Calculations on step B, running along a close-packed row and exposing a triangular microfacet, on the titanium-terminated (111) surface of NTi [Fm-3m] (unreconstructed, one layer high, from the vicinal (553) surface with terraces 11.2 Å wide, lowest-energy edge termination in PBEsol at midway chemical potentials, whose least coordinated atom is Ti with 3 neighbours, with 0.67 more N atoms per period than the crystal and its terraces would have) with RPBE on rescaled PBEsol geometries (remark: such dipoles came out smaller than the few measured ones) yield a dipole moment per step-edge period μ_step (positive for a work function decrease) of 0.410 D.

Calculations on the [-12-10] step on the (10-10) surface of Co [P63/mmc] (unreconstructed, terrace ending in a close pair of planes, one layer high, from the vicinal (20-21) surface with terraces 7.9 Å wide, lowest-energy edge termination in PBEsol, whose least coordinated atom is Co with 8 neighbours) with PBEsol (remark: such dipoles came out smaller than the few measured ones) yield a dipole moment per step-edge period μ_step (positive for a work function decrease) of -0.024 D.

Calculations on the [-111] step on the (211) surface of W [Im-3m] (unreconstructed, one layer high, from the vicinal (734) surface with terraces 15.6 Å wide) with PBEsol (remark: rough, as it depends on the slab's thickness; such dipoles came out smaller than the few measured ones) yield a dipole moment per step-edge period μ_step (positive for a work function decrease) of -0.027 D.

Calculations on the loosely packed step along the [11-2] direction on the (111) facet of Ni [Fm-3m] (unreconstructed, one layer high, from the vicinal (354) surface with terraces 9.8 Å wide) with r2SCAN+rVV10 on rescaled PBEsol geometries (remark: such dipoles came out smaller than the few measured ones) yield a dipole moment per step-edge period μ_step (positive for a work function decrease) of 0.311 D.

With RPBE on rescaled PBEsol geometries, we obtain for the loosely packed step along the [11-2] direction on the (111) facet of NiSi2 (fluorite structure, unreconstructed, terrace ending in a whole Si-Ni-Si layer, one layer high, from the vicinal (597) surface with terraces 13.3 Å wide, second lowest-energy edge termination in PBEsol at midway chemical potentials, whose least coordinated atom is Si with 5 neighbours, with 1 more Si atom per period than the crystal and its terraces would have) (remark: such dipoles came out smaller than the few measured ones) a dipole moment per step-edge period μ_step (positive for a work function decrease) of -0.237 D.